Calculated properties

A Cr-on-Si substitution in glassy sodium-silicon-oxygen (22.2 at.% Na, 22.2 at.% Si and 55.6 at.% O) (arithmetic mean over sites) was studied in HSE06 hybrid DFT (remark: this method failed its lab check; a learned potential made the glass; HSE06 spreads holes too much in silica; the carrier often lies away from the defect), where its transition level ε(2+/+) measured from the VBM equals 0.09 eV and its transition level ε(2+/+) measured down from the CBM equals 5.13 eV. amorphous Fe73B16Cr6Si5 was studied in r2SCAN meta-GGA (remark: a learned potential made the glass), where its cv (harmonic, 500 K) equals 0.502 J g⁻¹ K⁻¹ and its cv (harmonic, 600 K) equals 0.510 J g⁻¹ K⁻¹. Within HSE06 hybrid DFT, N in an interstitial position in glassy germanium-oxygen (33.3 at.% Ge and 66.7 at.% O) (averaged over sites, EF = E_VBM, relative to N2 molecules) (remark: this method failed its lab check; a learned potential made the glass) is found to have a defect formation energy E_f in the +1 charge state of 1.05 eV, a defect formation energy E_f in the 0 charge state of 3.44 eV, a defect formation energy E_f in the -1 charge state of 7.32 eV and a defect formation energy E_f in the -2 charge state of 12.76 eV. glassy Al0.7Si0.3Ox was studied in r2SCAN+rVV10 (remark: a learned potential made the glass), where its density ρ equals 2.93 g cm⁻³. melt-quenched amorphous Zr–Ta–Ti–Si (65 at.% Zr, 16 at.% Ta, 9 at.% Ti and 10 at.% Si) was studied in r2SCAN meta-GGA (remark: a learned potential made the glass), where its density ρ equals 7.552 g cm⁻³, its ⟨CN⟩ equals 12.2, its mean bond length ⟨d⟩ equals 3.102 Å and its per-atom formation energy equals -0.049 eV/atom. Within r2SCAN meta-GGA, melt-quenched amorphous Zr–W–Cu–Si (65 at.% Zr, 14 at.% W, 12 at.% Cu and 9 at.% Si) (remark: a learned potential made the glass) is found to have a cv (harmonic, 100 K) of 0.179 J g⁻¹ K⁻¹, a cv (harmonic, 150 K) of 0.217 J g⁻¹ K⁻¹, a cv (harmonic, 200 K) of 0.234 J g⁻¹ K⁻¹, a cv (harmonic, 250 K) of 0.243 J g⁻¹ K⁻¹, a cv (harmonic, 300 K) of 0.249 J g⁻¹ K⁻¹ and a cv (harmonic, 400 K) of 0.254 J g⁻¹ K⁻¹. glassy Si-Zr-Al-B-O-N (cation ratio Si:Zr:Al:B = 46:24:19:11, N/(N+O) = 0.24) was studied in r2SCAN with HSE06's shift (remark: a learned potential made the glass), where its calculated band gap energy by the Tauc method equals 4.128 eV and its refractive index (633 nm) equals 1.825. glassy W–P–N (67 at.% W, 5 at.% P and 28 at.% N) was studied in r2SCAN meta-GGA (remark: a learned potential made the glass), where its cv (harmonic, 500 K) equals 0.181 J g⁻¹ K⁻¹ and its cv (harmonic, 600 K) equals 0.185 J g⁻¹ K⁻¹. glassy As–Se–S (8 at.% As, 87 at.% Se and 5 at.% S) was studied in r2SCAN+rVV10 (remark: a learned potential made the glass; this method failed its lab check; its conductivities tend to be low), where its Allen–Feldman thermal conductivity κAF at T = 600 K equals 0.136 W/(m·K). Within r2SCAN meta-GGA, amorphous Zn72In23W5 oxide (remark: a learned potential made the glass) is found to have a static dielectric constant of 14.668. glassy Si0.64Zn0.23Zr0.13Ox was studied in r2SCAN with HSE06's shift (remark: a learned potential made the glass), where its calculated band gap energy by the Tauc method equals 5.629 eV and its refractive index (633 nm) equals 1.642. amorphous Ta56Ti44 oxide was studied in r2SCAN+rVV10 (remark: a learned potential made the glass; this method failed its lab check; its conductivities tend to be low), where its Allen–Feldman thermal conductivity κAF at T = 600 K equals 0.937 W/(m·K). amorphous Si55B23Al22 oxide was studied in r2SCAN+rVV10 (remark: a learned potential made the glass; the cells have voids), where its minimum thermal conductivity at 300 K (Cahill-Pohl model) equals 1.0 W/(m·K), its high-T Cahill-Watson-Pohl minimum thermal conductivity equals 1.1 W/(m·K), its longitudinal wave velocity equals 5.60 km s⁻¹ and its vT equals 3.26 km s⁻¹. glassy Hf0.67Lu0.18Ta0.09La0.06Ox was studied in r2SCAN+rVV10 (remark: a learned potential made the glass), where its density ρ equals 9.151 g cm⁻³, its Young modulus equals 135.074 GPa, its average cation coordination equals 6.383, its mean bond length ⟨d⟩ equals 2.146 Å and its per-atom formation energy equals -3.686 eV/atom. Within r2SCAN+rVV10, amorphous Si64C26N10 at 2.417 g/cm³ (remark: a learned potential made the glass; this method failed its lab check; its conductivities tend to be low) is found to have an Allen–Feldman thermal conductivity κAF at T = 100 K of 0.387 W/(m·K), an Allen–Feldman thermal conductivity κAF at T = 150 K of 0.565 W/(m·K), an Allen–Feldman thermal conductivity κAF at T = 200 K of 0.679 W/(m·K), an Allen–Feldman thermal conductivity κAF at T = 250 K of 0.751 W/(m·K), an Allen–Feldman thermal conductivity κAF at T = 400 K of 0.856 W/(m·K) and an Allen–Feldman thermal conductivity κAF at T = 500 K of 0.886 W/(m·K). Within r2SCAN+rVV10, glassy Hf-Si-O-N (cation ratio Hf:Si = 52:48, N/(N+O) = 0.47) (remark: a learned potential made the glass) is found to have a density ρ of 6.672 g cm⁻³, a Young modulus of 152.180 GPa, an average cation coordination of 4.965, a mean bond length ⟨d⟩ of 1.963 Å and a per-atom formation energy of -2.373 eV/atom.